ZrO₂ in the tetragonal P42/nmc structure with Y replacing 6.25% of the cations and F replacing 3.12% of the anions, zero external stress, random alloy modelled by one Zr₃₀Y₂O₆₂F₂ SQS / r2SCAN+rVV10 (remark: this method missed its lab check) / mean static relative permittivity at constant strain: 48.1 / lowest principal low-frequency permittivity at constant strain, electronic plus ionic: 18.9 / intermediate principal static dielectric constant at constant strain: 61.4 / highest principal static relative permittivity at constant strain: 64.0
aqueous Si-Si cleavage reaction between HF and the SiF₃-SiH₃ cluster model of silicon, microsolvated by 3 extra waters, 1 mol/L etchant, associative route / LC-ωPBE-D3(BJ)/SMD//B3LYP-D4 (remark: this method missed its lab check; a lower path may exist) / Gibbs free energy barrier at 25 °C (largest rise from the reactants or any preceding minimum): 121.4 kJ/mol / log10 of the Eyring rate constant per bond (s⁻¹) at 25 °C and 1 M etchant: -8.5
BMe3 adsorbed on bare NiSi(010), in the setting Pnma, whose b is the shortest axis, undissociated, 0.89 molecules/nm² / rev-vdW-DF2 (remark: may include a relaxation of the slab itself; the thin slab distorts; the surface is metastable, as it has a lower form) / min. d(C–Ni), adsorbate C to surface Ni: 2.26 angstrom
amorphous HfO₂ surface bearing 6.7 OH groups per nm², reaction [C6H5N]H* + HfCp2Me2 → [C6H5N]Hf(C5H5)2Me* + CH4 (HfCp2Me2 = bis(cyclopentadienyl)dimethylhafnium) at a full inhibitor layer of aniline (bound by aniline + OH* → C6H6N* + H2O; 4.2 per nm²), less one molecule per cell,, 1.19 nm² surface unit cell, gas-phase pressure of 10 Pa / transition-state theory on HSE06-D3(BJ)//r2SCAN+rVV10 (remark: not checked against measurements; one patch of a glass that a learned potential made; with estimated vibrations) / log10 of the net rate per site in s⁻¹ at 150 °C, ignoring competing reactions: -15.2 / log10 of the net rate per site in s⁻¹ at 250 °C, ignoring competing reactions: -12.9 / log10 of the net rate per site in s⁻¹ at 350 °C, ignoring competing reactions: -11.3